Task: estimate the r2SCAN ΔSCF result for a Ga atom (with a share of the trapped electrons; neighbours O at 1.90, 1.92 and 1.96 Å; nearest metal In at 2.70 Å; 2.69 Å from the defect) at interstitial H (charge -1; as a hydroxyl; nearest metals Zn at 2.4 Å, Zn at 2.4 Å, Ga at 2.7 Å, In at 3.0 Å and Zn at 3.4 Å) in low-density amorphous InGaZnO₄ (5.24 g/cm³) (remark: not checked against measurements; a learned potential made the glass; metals trap two of the electrons, and in HSE06 such forms are almost never as stable as charge +1; includes a lasting rearrangement of the glass; without the cell's charged background, about 0.2 eV higher per unit of positive charge).
Answer: ΔBE(Ga 2p) relative to the Ga mean in the defect-free film -0.42 eV

Task: estimate the RPBE on rescaled r2SCAN geometries result for an extra F atom in amorphous MoN (in one cell, at the highest saddle of the easiest endless path, with nearby atoms Mo 2.07, Mo 2.13, N 2.26, N 2.30, N 2.35, Mo 2.40, Mo 2.56 Å away, without zero-point energy) (remark: not checked against measurements; a most stable site has a host atom moved to another place, and a lower one may have been missed; for H in metallic glasses such barriers are mostly above the measured ones; a learned potential made the glass).
Answer: E_a for diffusion 2.12 eV

Q: What does DD-RSH-CAM give for interstitial Ru in HfO2 (space group Pca21) (remark: a lower state may be missing; less sure for a partly filled d or f shell; a charge may not be stable; this method missed its lab check)?
A: The transition level ε(2+/+) measured from the VBM is 4.41 eV, the transition level ε(2+/+) measured down from the CBM is 2.69 eV, the transition level ε(+/0) measured from the VBM is 4.52 eV and the donor ionization energy (+/0) is 2.58 eV.

Task: estimate the PBEsol + Boltzmann transport with a constant mean free path result for orthorhombic CaIrSn₂ (space group Cmcm) (structure optimized with r2SCAN, axes chosen so that b > c > a) (remark: not checked against measurements).
Answer: transverse Lorentz-force magnetoresistance Δρ/ρ (mean over three axes, B × MFP = 100 T nm) 1.5 %, transverse Lorentz-force magnetoresistance Δρ/ρ (mean over three axes, B × MFP = 1000 T nm) 39 %, orbital Δρ_∥/ρ_0 averaged over three axes at Bℓ = 100 T·nm 0.51 % and orbital Δρ_∥/ρ_0 averaged over three axes at Bℓ = 1000 T·nm 10 %

Task: estimate the CCSD(T)//ωB97X-D3(BJ) result for the gas-phase reaction e + GaH₂(OH₂) → H₂O⁺ + GaH₂ + 2e (remark: not checked against measurements).
Answer: reaction threshold energy from thermochemistry at 0 K 12.91 eV

Task: estimate the RPBE//rev-vdW-DF2 result for the elementary step NH₂NH* → NH₂N* + H* on the N-terminated (101̄1) surface of ε-phase TaN.
Answer: forward barrier E_a,fwd, referenced to the adsorbed reactant 0.81 eV

Task: estimate the ωB97M-V//ωB97X-D3(BJ) result for the reactant complex of the gas-phase oxidative addition Rh(C2H4)Cp + CH4 → RhH(C2H4)(CH3)Cp (S = 0) (remark: not checked against measurements).
Answer: enthalpy relative to the separated reactants at 298 K -32.0 kJ mol⁻¹

Q: What does detailed balance with unit sticking on r2SCAN+rVV10//rev-vdW-DF2 give for AlCpCl2 adsorbed on Al-terminated RuAl(100) (remark: the same calculation in rev-vdW-DF2 missed its lab check on binding energies)?
A: The log10 of the rate constant for desorption in s⁻¹ at 200 °C is -7.4, the log10 of the rate constant for desorption in s⁻¹ at 300 °C is -3.0 and the log10 of the rate constant for desorption in s⁻¹ at 400 °C is 0.0.